First-principles data

## Ga4NP2Bi [R3m]
DFT (LDA) results
electronic density of states near the Fermi level (within about 0.2 eV): 0.196 states/eV per atom

## As3In6NP2 [P3m1], +1% (0001) biaxial strain
DFT (r2SCAN) results
remark: without LO-TO splitting
highest Γ-point phonon frequency: 500 cm⁻¹

## magnesium silicon nitride [R3m], using the MgGeN2 cell parameters
mBJ+SOC results
computed band gap E_g: 1.94 eV
measured: unstrained MgSiN2 (Pna21): band gap 5.6 eV (X-ray emission and absorption)

## HfNSc2 [Immm], +2.4% (001) biaxial strain
MN15-L results
electronic density of states near the Fermi level (within about 0.2 eV): 0.703 states/eV per atom
mean magnitude of the group velocity on the Fermi surface: 2.933 10⁵ m/s